Relaxed structures from a DFT study of Ru(EtCp)2 adsorbed on fluorinated monoclinic HfO2(001), with 7.6 bridging F per nm²

They can include metastable forms and reference structures, such as a clean host or a free molecule. Learned potentials proposed many of the starting structures, and made any amorphous part.

A slab (C14F16H18Hf32O56Ru), relaxed in r2SCAN+rVV10 with the first 28 atoms held:
137
Lattice="10.179 0 0 0 10.3684 0 0 0 34" pbc="T T F"
F 4.031 1.17 5
F 9.121 1.17 5
F 4.032 6.354 5
F 9.121 6.354 5
O 4.256 3.743 5.235
O 9.346 3.743 5.235
O 4.256 8.927 5.235
O 9.346 8.927 5.235
F 1.398 0.967 5.609
F 6.487 0.967 5.609
F 1.398 6.151 5.609
F 6.488 6.151 5.609
Hf 3.034 4.912 6.149
Hf 8.123 4.912 6.149
Hf 3.034 10.096 6.149
Hf 8.123 10.096 6.149
Hf 0.001 2.387 6.374
Hf 5.09 2.387 6.374
Hf 0.001 7.572 6.374
Hf 5.09 7.572 6.374
O 1.676 3.53 6.748
O 6.765 3.53 6.748
O 1.676 8.714 6.748
O 6.765 8.714 6.748
O 3.606 1.24 7.465
O 8.695 1.24 7.466
O 3.606 6.424 7.466
O 8.695 6.424 7.465
O 4.035 3.889 7.775
O 9.128 3.889 7.771
O 4.038 9.074 7.769
O 9.127 9.074 7.768
O 0.851 1.6 8.263
O 5.941 1.598 8.265
O 0.853 6.782 8.264
O 5.941 6.782 8.266
Hf 2.456 2.777 8.669
Hf 7.55 2.773 8.665
Hf 2.461 7.96 8.666
Hf 7.549 7.959 8.662
Hf 4.706 0.227 9.112
Hf 9.796 0.228 9.113
Hf 4.706 5.41 9.114
Hf 9.803 5.408 9.114
O 6.359 4.217 9.449
O 1.273 9.409 9.445
O 6.357 9.404 9.447
O 1.274 4.218 9.46
O 3.138 1.327 10.057
O 8.227 1.326 10.057
O 3.14 6.508 10.055
O 8.23 6.51 10.054
O 8.709 3.846 10.346
O 3.617 9.027 10.343
O 8.701 9.034 10.337
O 3.617 3.847 10.362
O 5.476 0.947 10.96
O 0.398 0.958 10.952
O 0.397 6.134 10.954
O 5.481 6.127 10.959
Hf 7.137 4.937 11.286
Hf 2.061 4.954 11.307
Hf 2.058 10.138 11.283
Hf 7.136 10.128 11.286
Hf 4.293 2.403 11.746
Hf 9.39 2.404 11.737
Hf 4.292 7.579 11.738
Hf 9.37 7.581 11.718
O 5.927 3.54 12.118
O 0.832 3.565 12.137
O 5.921 8.729 12.116
O 0.814 8.752 12.099
O 2.711 1.298 12.649
O 7.803 1.282 12.64
O 2.719 6.483 12.639
O 7.785 6.462 12.635
O 8.254 3.932 12.928
O 3.157 9.14 12.916
O 8.25 9.117 12.923
O 3.17 3.96 12.968
O 10.126 6.857 13.626
O 5.065 1.649 13.672
O 10.152 1.667 13.665
O 5.048 6.85 13.684
Hf 1.67 2.78 14.028
Hf 6.758 2.766 14.016
Hf 6.759 7.947 14.006
Hf 1.638 7.968 13.972
Hf 3.71 0.268 14.277
Hf 8.804 0.268 14.255
Hf 8.814 5.449 14.251
Hf 3.7 5.468 14.35
F 5.379 4.189 14.726
F 5.381 9.394 14.722
F 0.288 4.231 14.774
F 0.279 9.412 14.764
O 2.322 6.567 15.131
O 2.452 1.404 15.187
O 7.583 1.426 15.192
O 7.601 6.615 15.182
F 2.737 3.965 15.441
F 7.829 3.993 15.398
F 2.743 9.126 15.376
F 7.82 9.176 15.395
H 4.531 7.233 16.245
H 6.438 5.348 16.754
H 1.119 5.762 17.035
C 4.517 6.484 17.03
H 4.457 9.695 16.985
H 5.812 0.457 17.133
H 4.148 1.062 17.271
C 5.554 5.534 17.34
H 2.274 8.027 17.433
C 4.811 0.222 17.502
H 7.263 9.071 17.818
H 0.114 6.949 17.891
C 1.019 6.338 17.956
C 3.532 6.451 18.085
C 2.252 7.224 18.17
C 5.193 4.893 18.56
H 0.892 5.636 18.782
C 6.873 8.707 18.757
Ru 5.482 7.033 18.9
C 3.965 5.459 19.017
C 4.814 10.317 19.002
H 5.763 4.123 19.056
H 2.185 7.698 19.154
H 8.358 7.13 19.322
H 3.792 10.134 19.348
C 5.679 9.164 19.409
H 5.16 0.846 19.531
C 7.455 7.675 19.552
H 3.439 5.184 19.92
C 5.531 8.393 20.605
C 6.623 7.476 20.695
H 4.728 8.496 21.32
H 6.79 6.76 21.485

A slab (C14F16H18Hf32O56Ru), relaxed in r2SCAN+rVV10 with the first 28 atoms held:
137
Lattice="10.179 0 0 0 10.3684 0 0 0 34" pbc="T T F"
F 4.031 1.17 5
F 9.121 1.17 5
F 4.032 6.354 5
F 9.121 6.354 5
O 4.256 3.743 5.235
O 9.346 3.743 5.235
O 4.256 8.927 5.235
O 9.346 8.927 5.235
F 1.398 0.967 5.609
F 6.487 0.967 5.609
F 1.398 6.151 5.609
F 6.488 6.151 5.609
Hf 3.034 4.912 6.149
Hf 8.123 4.912 6.149
Hf 3.034 10.096 6.149
Hf 8.123 10.096 6.149
Hf 0.001 2.387 6.374
Hf 5.09 2.387 6.374
Hf 0.001 7.572 6.374
Hf 5.09 7.572 6.374
O 1.676 3.53 6.748
O 6.765 3.53 6.748
O 1.676 8.714 6.748
O 6.765 8.714 6.748
O 3.606 1.24 7.465
O 8.695 1.24 7.466
O 3.606 6.424 7.466
O 8.695 6.424 7.465
O 4.04 3.889 7.77
O 9.124 3.889 7.776
O 4.037 9.073 7.769
O 9.126 9.072 7.769
O 0.854 1.596 8.261
O 5.942 1.598 8.261
O 0.851 6.781 8.265
O 5.945 6.78 8.263
Hf 2.461 2.774 8.663
Hf 7.545 2.777 8.67
Hf 2.46 7.956 8.663
Hf 7.551 7.958 8.666
Hf 4.706 0.227 9.11
Hf 9.795 0.227 9.111
Hf 4.718 5.407 9.117
Hf 9.795 5.411 9.116
O 1.27 4.219 9.446
O 1.266 9.399 9.449
O 6.357 9.4 9.448
O 6.365 4.217 9.466
O 3.139 1.325 10.054
O 8.229 1.327 10.055
O 3.145 6.508 10.053
O 8.227 6.508 10.065
O 3.62 3.844 10.343
O 3.611 9.033 10.34
O 8.705 9.025 10.344
O 8.708 3.852 10.362
O 0.393 0.953 10.947
O 5.49 0.959 10.943
O 0.396 6.133 10.955
O 5.491 6.136 10.958
Hf 2.051 4.94 11.281
Hf 7.157 4.955 11.319
Hf 2.044 10.126 11.283
Hf 7.142 10.13 11.28
Hf 4.302 2.4 11.732
Hf 9.385 2.406 11.74
Hf 4.288 7.583 11.725
Hf 9.375 7.572 11.745
O 0.839 3.546 12.112
O 5.922 3.564 12.135
O 0.817 8.743 12.127
O 5.896 8.762 12.12
O 2.72 1.277 12.634
O 7.798 1.294 12.637
O 2.7 6.464 12.632
O 7.803 6.482 12.668
O 3.168 3.927 12.922
O 3.155 9.113 12.925
O 8.242 9.125 12.915
O 8.266 3.96 12.973
O 10.174 1.624 13.638
O 5.049 6.849 13.638
O 5.073 1.648 13.656
O 10.146 6.841 13.678
Hf 1.673 2.757 14.001
Hf 6.761 2.778 14.015
Hf 1.66 7.96 14.005
Hf 6.737 7.963 14.001
Hf 8.803 0.266 14.244
Hf 3.719 5.449 14.243
Hf 3.719 0.263 14.254
Hf 8.802 5.479 14.391
F 0.241 4.103 14.73
F 5.337 4.205 14.767
F 0.284 9.419 14.755
F 5.36 9.401 14.789
O 2.513 1.437 15.187
O 7.592 1.428 15.184
O 2.515 6.631 15.173
O 7.453 6.601 15.19
F 2.686 4.021 15.387
F 7.744 3.98 15.422
F 2.709 9.186 15.395
F 7.833 9.166 15.382
H 0.872 5.704 16.311
C 10.149 6.002 16.825
H 0.135 8.251 16.871
C 9.808 7.353 17.194
H 3.091 7.389 17.392
H 9.213 4.051 17.455
C 9.224 5.128 17.509
H 7.148 8.774 17.801
H 4.368 8.5 17.893
C 8.657 7.32 18.038
C 8.306 5.946 18.229
C 3.735 7.675 18.225
H 4.391 6.831 18.456
C 7.912 8.513 18.543
H 8.599 9.364 18.577
H 7.477 5.583 18.817
Ru 0.157 6.255 18.985
H 2.835 5.114 19.133
H 2.335 8.983 19.212
C 2.913 8.082 19.44
C 2.096 5.607 19.746
C 1.978 7.022 19.936
H 6.512 7.518 19.875
C 7.259 8.314 19.905
H 6.754 9.225 20.229
H 3.587 8.354 20.262
H 0.89 3.892 20.532
C 1.061 4.957 20.482
H 8.005 8.044 20.655
C 0.85 7.234 20.794
C 0.286 5.965 21.131
H 0.498 8.197 21.135
H 9.607 5.797 21.765

A slab (C14F16H18Hf32O56Ru), relaxed in r2SCAN+rVV10 with the first 28 atoms held:
137
Lattice="10.179 0 0 0 10.3684 0 0 0 34" pbc="T T F"
F 4.031 1.17 5
F 9.121 1.17 5
F 4.032 6.354 5
F 9.121 6.354 5
O 4.256 3.743 5.235
O 9.346 3.743 5.235
O 4.256 8.927 5.235
O 9.346 8.927 5.235
F 1.398 0.967 5.609
F 6.487 0.967 5.609
F 1.398 6.151 5.609
F 6.488 6.151 5.609
Hf 3.034 4.912 6.149
Hf 8.123 4.912 6.149
Hf 3.034 10.096 6.149
Hf 8.123 10.096 6.149
Hf 0.001 2.387 6.374
Hf 5.09 2.387 6.374
Hf 0.001 7.572 6.374
Hf 5.09 7.572 6.374
O 1.676 3.53 6.748
O 6.765 3.53 6.748
O 1.676 8.714 6.748
O 6.765 8.714 6.748
O 3.606 1.24 7.465
O 8.695 1.24 7.466
O 3.606 6.424 7.466
O 8.695 6.424 7.465
O 4.039 3.889 7.769
O 9.127 3.89 7.771
O 4.037 9.072 7.771
O 9.125 9.073 7.773
O 0.853 1.596 8.265
O 5.942 1.597 8.263
O 0.851 6.783 8.266
O 5.942 6.783 8.263
Hf 2.46 2.775 8.663
Hf 7.549 2.775 8.666
Hf 2.461 7.956 8.665
Hf 7.548 7.958 8.668
Hf 4.711 0.224 9.113
Hf 9.797 0.225 9.114
Hf 4.71 5.41 9.114
Hf 9.796 5.41 9.114
O 1.27 4.222 9.445
O 6.363 4.222 9.449
O 1.268 9.395 9.454
O 6.362 9.399 9.456
O 3.14 1.324 10.053
O 8.231 1.323 10.052
O 3.14 6.509 10.058
O 8.228 6.508 10.059
O 3.615 3.848 10.337
O 8.707 3.843 10.345
O 3.618 9.03 10.348
O 8.707 9.027 10.358
O 5.489 0.95 10.948
O 0.393 0.941 10.955
O 0.389 6.13 10.964
O 5.488 6.139 10.955
Hf 2.05 4.942 11.286
Hf 7.149 4.952 11.289
Hf 2.047 10.119 11.29
Hf 7.147 10.132 11.298
Hf 4.288 2.396 11.72
Hf 9.384 2.395 11.734
Hf 4.295 7.584 11.739
Hf 9.385 7.585 11.749
O 0.84 3.536 12.106
O 5.911 3.564 12.106
O 0.829 8.736 12.138
O 5.915 8.75 12.135
O 2.707 1.272 12.632
O 7.809 1.293 12.632
O 2.708 6.464 12.644
O 7.804 6.478 12.654
O 3.166 3.93 12.921
O 8.251 3.953 12.927
O 3.162 9.109 12.934
O 8.255 9.134 12.952
O 5.052 1.664 13.627
O 10.148 1.653 13.67
O 5.06 6.848 13.663
O 10.148 6.845 13.69
Hf 1.677 2.755 14.001
Hf 6.736 2.782 13.983
Hf 1.662 7.962 14.037
Hf 6.756 7.959 14.024
Hf 3.734 0.257 14.252
Hf 8.793 0.275 14.307
Hf 3.712 5.452 14.255
Hf 8.8 5.452 14.295
F 0.286 4.181 14.692
F 5.369 4.224 14.763
F 0.291 9.409 14.767
F 5.382 9.408 14.78
O 7.452 1.384 15.135
O 2.53 1.434 15.175
O 2.495 6.613 15.195
O 7.526 6.588 15.191
F 7.835 3.947 15.392
F 2.722 3.994 15.387
F 2.739 9.184 15.406
F 7.837 9.15 15.423
H 9.455 2.152 16.266
H 0.262 5.502 16.455
H 9.624 7.873 16.801
H 6.46 0.379 17.139
H 1.545 0.903 17.095
C 9.607 1.64 17.207
H 8.844 5.57 17.264
H 7.103 2.82 17.444
C 9.911 5.793 17.372
C 10.106 7.295 17.593
H 0.99 7.547 17.616
C 0.644 1.035 17.672
H 2.362 4.477 17.796
H 5.21 1.302 17.997
C 6.236 0.929 18.053
C 7.221 2.088 18.244
C 8.645 1.627 18.278
C 0.296 4.973 18.492
H 9.664 7.611 18.539
C 1.626 4.449 18.586
H 6.292 0.229 18.89
Ru 0.209 2.807 18.87
C 0.434 0.636 19.023
H 6.995 2.603 19.182
C 9.283 0.999 19.394
H 1.158 0.143 19.654
C 9.83 4.724 19.745
C 1.799 3.888 19.888
H 8.816 5.006 19.992
H 2.694 3.416 20.264
H 8.825 0.831 20.358
C 0.575 4.058 20.606
H 0.384 3.741 21.62

A slab (C14F16H18Hf32O56Ru), relaxed in r2SCAN+rVV10 with the first 28 atoms held:
137
Lattice="10.179 0 0 0 10.3684 0 0 0 34" pbc="T T F"
F 4.031 1.17 5
F 9.121 1.17 5
F 4.032 6.354 5
F 9.121 6.354 5
O 4.256 3.743 5.235
O 9.346 3.743 5.235
O 4.256 8.927 5.235
O 9.346 8.927 5.235
F 1.398 0.967 5.609
F 6.487 0.967 5.609
F 1.398 6.151 5.609
F 6.488 6.151 5.609
Hf 3.034 4.912 6.149
Hf 8.123 4.912 6.149
Hf 3.034 10.096 6.149
Hf 8.123 10.096 6.149
Hf 0.001 2.387 6.374
Hf 5.09 2.387 6.374
Hf 0.001 7.572 6.374
Hf 5.09 7.572 6.374
O 1.676 3.53 6.748
O 6.765 3.53 6.748
O 1.676 8.714 6.748
O 6.765 8.714 6.748
O 3.606 1.24 7.465
O 8.695 1.24 7.466
O 3.606 6.424 7.466
O 8.695 6.424 7.465
O 4.037 3.888 7.77
O 9.126 3.889 7.77
O 4.035 9.074 7.775
O 9.128 9.073 7.77
O 0.856 1.596 8.262
O 5.941 1.596 8.263
O 0.852 6.783 8.261
O 5.944 6.78 8.261
Hf 2.461 2.775 8.666
Hf 7.548 2.773 8.663
Hf 2.455 7.962 8.67
Hf 7.549 7.959 8.663
Hf 4.705 0.228 9.115
Hf 9.806 0.224 9.116
Hf 4.705 5.413 9.112
Hf 9.794 5.413 9.111
O 1.268 4.218 9.447
O 6.357 9.402 9.448
O 6.353 4.213 9.453
O 1.276 9.403 9.464
O 3.138 1.325 10.062
O 8.234 1.326 10.054
O 3.139 6.513 10.055
O 8.227 6.511 10.055
O 3.615 3.842 10.345
O 8.699 3.852 10.342
O 8.708 9.031 10.342
O 3.618 9.037 10.362
O 0.4 6.146 10.943
O 5.482 6.141 10.948
O 0.401 0.955 10.955
O 5.487 0.954 10.954
Hf 2.052 4.949 11.28
Hf 7.131 4.943 11.286
Hf 2.066 10.142 11.317
Hf 7.139 10.126 11.282
Hf 4.288 2.391 11.746
Hf 9.376 2.4 11.724
Hf 4.294 7.593 11.742
Hf 9.387 7.586 11.73
O 0.807 3.58 12.115
O 5.904 3.565 12.136
O 5.922 8.739 12.119
O 0.829 8.751 12.131
O 7.786 1.282 12.634
O 2.708 6.48 12.637
O 7.804 6.463 12.636
O 2.718 1.3 12.663
O 3.152 3.945 12.917
O 8.243 3.93 12.929
O 8.254 9.112 12.92
O 3.175 9.146 12.971
O 10.144 1.663 13.627
O 5.081 6.814 13.643
O 5.06 1.655 13.682
O 10.159 6.833 13.652
Hf 1.645 2.788 13.998
Hf 6.75 2.782 14.016
Hf 1.666 7.96 14.007
Hf 6.757 7.953 14.004
Hf 8.813 0.271 14.238
Hf 3.711 5.452 14.249
Hf 8.802 5.454 14.256
Hf 3.708 0.297 14.386
F 0.263 4.22 14.779
F 5.364 4.23 14.768
F 5.327 9.301 14.75
F 0.236 9.385 14.767
O 2.355 1.417 15.179
O 7.64 1.472 15.182
O 2.502 6.619 15.185
O 7.603 6.638 15.191
F 2.73 3.989 15.384
F 7.79 4.021 15.4
F 2.624 9.169 15.41
F 7.767 9.224 15.383
H 6.04 0.707 16.363
C 5.093 0.924 16.835
H 5.137 3.16 17.065
H 4.214 9.255 17.215
C 4.644 2.221 17.265
C 4.147 10.323 17.341
H 1.072 0.196 17.776
H 6.622 8.749 17.752
C 3.105 0.655 18.027
C 3.425 2.047 17.979
H 2.166 8.353 18.013
H 2.82 2.839 18.394
H 7.341 7.257 18.371
H 8.19 8.789 18.544
C 1.839 0.061 18.552
C 7.203 8.321 18.57
C 1.943 8.95 18.899
Ru 5.044 0.988 19.008
H 7.928 0.717 19.236
H 1.005 8.583 19.319
H 1.507 0.637 19.42
H 2.736 8.781 19.631
C 7.037 0.749 19.845
H 5.558 8.005 19.929
C 6.508 8.549 19.907
C 6.236 9.989 20.217
H 6.816 2.936 20.268
C 6.445 1.93 20.386
H 7.12 8.127 20.714
C 5.144 0.123 20.997
C 5.268 1.543 21.097
H 4.361 9.891 21.437
H 4.597 2.206 21.622

A slab (C14F16H18Hf32O56Ru), relaxed in r2SCAN+rVV10 with the first 28 atoms held:
137
Lattice="10.179 0 0 0 10.3684 0 0 0 34" pbc="T T F"
F 4.031 1.17 5
F 9.121 1.17 5
F 4.032 6.354 5
F 9.121 6.354 5
O 4.256 3.743 5.235
O 9.346 3.743 5.235
O 4.256 8.927 5.235
O 9.346 8.927 5.235
F 1.398 0.967 5.609
F 6.487 0.967 5.609
F 1.398 6.151 5.609
F 6.488 6.151 5.609
Hf 3.034 4.912 6.149
Hf 8.123 4.912 6.149
Hf 3.034 10.096 6.149
Hf 8.123 10.096 6.149
Hf 0.001 2.387 6.374
Hf 5.09 2.387 6.374
Hf 0.001 7.572 6.374
Hf 5.09 7.572 6.374
O 1.676 3.53 6.748
O 6.765 3.53 6.748
O 1.676 8.714 6.748
O 6.765 8.714 6.748
O 3.606 1.24 7.465
O 8.695 1.24 7.466
O 3.606 6.424 7.466
O 8.695 6.424 7.465
O 4.035 3.889 7.773
O 9.127 3.888 7.771
O 4.037 9.074 7.771
O 9.128 9.074 7.769
O 0.853 1.599 8.263
O 5.941 1.599 8.266
O 0.853 6.782 8.263
O 5.942 6.781 8.265
Hf 2.458 2.775 8.668
Hf 7.55 2.773 8.665
Hf 2.46 7.96 8.666
Hf 7.549 7.96 8.663
Hf 4.706 0.227 9.114
Hf 9.799 0.227 9.114
Hf 4.707 5.41 9.114
Hf 9.8 5.409 9.113
O 6.36 9.407 9.446
O 1.272 4.216 9.456
O 6.357 4.213 9.453
O 1.273 9.406 9.45
O 3.139 1.326 10.059
O 8.229 1.326 10.058
O 3.14 6.509 10.053
O 8.23 6.51 10.053
O 8.707 3.847 10.347
O 3.618 9.03 10.346
O 8.705 9.034 10.337
O 3.618 3.845 10.358
O 0.399 6.137 10.948
O 5.479 0.948 10.964
O 0.398 0.957 10.954
O 5.481 6.128 10.956
Hf 7.136 4.937 11.288
Hf 2.057 4.95 11.298
Hf 2.06 10.138 11.29
Hf 7.14 10.128 11.286
Hf 4.295 2.403 11.748
Hf 9.384 2.401 11.738
Hf 4.295 7.582 11.736
Hf 9.379 7.583 11.721
O 0.824 3.569 12.134
O 5.918 3.554 12.136
O 5.929 8.724 12.107
O 0.821 8.751 12.109
O 7.797 1.282 12.644
O 2.718 6.48 12.636
O 7.796 6.46 12.631
O 2.715 1.297 12.653
O 8.25 3.927 12.931
O 3.162 9.139 12.928
O 8.255 9.117 12.921
O 3.165 3.954 12.951
O 10.143 6.85 13.628
O 5.058 1.666 13.69
O 10.15 1.666 13.661
O 5.056 6.843 13.672
Hf 1.666 2.778 14.023
Hf 6.752 2.781 14.036
Hf 6.766 7.944 14.001
Hf 1.648 7.967 13.989
Hf 8.823 5.443 14.247
Hf 3.711 0.273 14.294
Hf 8.802 0.27 14.255
Hf 3.701 5.463 14.308
F 5.377 9.372 14.695
F 0.291 4.227 14.779
F 5.382 4.234 14.763
F 0.28 9.41 14.765
O 2.363 6.569 15.144
O 2.435 1.406 15.189
O 7.586 1.433 15.194
O 7.622 6.622 15.173
F 2.748 3.968 15.421
F 7.829 4.004 15.404
F 2.748 9.137 15.393
F 7.811 9.182 15.388
H 4.397 7.428 16.262
H 5.378 0.372 16.443
H 4.559 2.751 16.758
H 6.66 6.188 17.116
H 3.78 0.457 17.249
C 4.542 6.924 17.207
C 4.848 0.68 17.354
H 2.111 8.261 17.547
C 5.045 2.184 17.554
H 6.108 2.435 17.568
C 5.752 6.317 17.683
H 1.562 6.607 17.662
H 7.472 9.728 17.809
C 2.148 7.374 18.184
C 3.566 6.902 18.265
H 4.609 2.512 18.499
C 5.407 10.243 18.488
C 6.733 9.712 18.596
Ru 5.304 8.084 18.881
C 5.527 5.914 19.03
C 4.192 6.272 19.387
H 0.509 8.076 19.408
C 1.514 7.671 19.536
H 6.243 5.421 19.67
C 4.753 10.014 19.74
C 6.894 9.163 19.904
H 3.743 10.312 19.98
H 1.429 6.769 20.146
H 2.11 8.396 20.093
H 3.731 6.1 20.347
H 7.783 8.687 20.29
C 5.667 9.348 20.613
H 5.468 9.042 21.629

A slab (C14F16H18Hf32O56Ru), relaxed in r2SCAN+rVV10 with the first 28 atoms held:
137
Lattice="10.179 0 0 0 10.3684 0 0 0 34" pbc="T T F"
F 4.031 1.17 5
F 9.121 1.17 5
F 4.032 6.354 5
F 9.121 6.354 5
O 4.256 3.743 5.235
O 9.346 3.743 5.235
O 4.256 8.927 5.235
O 9.346 8.927 5.235
F 1.398 0.967 5.609
F 6.487 0.967 5.609
F 1.398 6.151 5.609
F 6.488 6.151 5.609
Hf 3.034 4.912 6.149
Hf 8.123 4.912 6.149
Hf 3.034 10.096 6.149
Hf 8.123 10.096 6.149
Hf 0.001 2.387 6.374
Hf 5.09 2.387 6.374
Hf 0.001 7.572 6.374
Hf 5.09 7.572 6.374
O 1.676 3.53 6.748
O 6.765 3.53 6.748
O 1.676 8.714 6.748
O 6.765 8.714 6.748
O 3.606 1.24 7.465
O 8.695 1.24 7.466
O 3.606 6.424 7.466
O 8.695 6.424 7.465
O 4.038 3.889 7.769
O 9.127 3.89 7.769
O 4.035 9.073 7.775
O 9.128 9.073 7.77
O 0.853 1.598 8.263
O 5.941 1.598 8.266
O 0.851 6.785 8.263
O 5.942 6.783 8.265
Hf 2.461 2.776 8.665
Hf 7.549 2.775 8.662
Hf 2.457 7.96 8.669
Hf 7.551 7.957 8.665
Hf 4.707 0.226 9.114
Hf 9.803 0.224 9.114
Hf 4.706 5.411 9.113
Hf 9.796 5.412 9.112
O 1.273 4.224 9.446
O 6.357 4.22 9.447
O 6.36 9.401 9.448
O 1.274 9.402 9.46
O 3.14 1.324 10.054
O 8.231 1.326 10.054
O 3.138 6.511 10.058
O 8.228 6.511 10.056
O 3.617 3.843 10.343
O 8.701 3.85 10.337
O 8.71 9.031 10.346
O 3.618 9.032 10.362
O 5.482 0.943 10.958
O 0.398 0.95 10.953
O 0.398 6.142 10.951
O 5.477 6.131 10.96
Hf 7.137 4.944 11.285
Hf 2.059 4.954 11.283
Hf 2.062 10.138 11.307
Hf 7.138 10.121 11.286
Hf 4.293 2.395 11.738
Hf 9.371 2.397 11.718
Hf 4.294 7.588 11.746
Hf 9.391 7.588 11.737
O 5.922 3.546 12.117
O 0.815 3.568 12.1
O 5.928 8.725 12.119
O 0.833 8.75 12.137
O 2.72 1.299 12.639
O 7.786 1.278 12.635
O 2.712 6.483 12.649
O 7.804 6.466 12.64
O 8.251 3.933 12.922
O 3.158 3.956 12.916
O 8.255 9.116 12.928
O 3.171 9.144 12.967
O 10.127 1.673 13.626
O 5.049 1.665 13.683
O 5.066 6.833 13.672
O 10.153 6.852 13.665
Hf 1.64 2.783 13.971
Hf 6.761 2.763 14.007
Hf 1.672 7.965 14.028
Hf 6.759 7.951 14.015
Hf 3.702 0.283 14.349
Hf 8.815 0.264 14.251
Hf 3.712 5.452 14.277
Hf 8.806 5.453 14.254
F 5.382 4.208 14.722
F 5.38 9.373 14.727
F 0.281 4.228 14.763
F 0.289 9.415 14.775
O 2.326 1.383 15.131
O 7.601 1.431 15.181
O 2.453 6.589 15.187
O 7.585 6.61 15.191
F 2.744 3.942 15.375
F 7.821 3.992 15.394
F 2.739 9.149 15.441
F 7.83 9.177 15.398
H 4.544 2.051 16.239
H 6.44 0.155 16.759
H 1.135 0.614 17.049
C 4.529 1.31 17.031
H 4.445 4.536 16.986
H 5.817 5.651 17.102
C 5.56 0.355 17.346
H 4.162 6.274 17.271
H 2.304 2.878 17.429
C 4.821 5.429 17.492
H 7.281 3.905 17.782
H 0.137 1.819 17.886
C 1.037 1.202 17.962
C 3.55 1.297 18.091
C 2.276 2.08 18.172
C 5.2 10.099 18.575
C 6.901 3.544 18.726
H 0.901 0.51 18.797
Ru 5.507 1.873 18.89
C 3.979 0.313 19.033
C 4.85 5.16 18.993
H 5.767 9.331 19.077
H 2.212 2.561 19.153
H 8.389 1.965 19.276
C 5.716 4.006 19.39
H 3.833 4.985 19.358
C 7.49 2.512 19.515
H 5.21 6.058 19.512
H 3.457 0.052 19.942
C 5.581 3.237 20.59
C 6.671 2.317 20.669
H 4.787 3.345 21.314
H 6.844 1.601 21.458
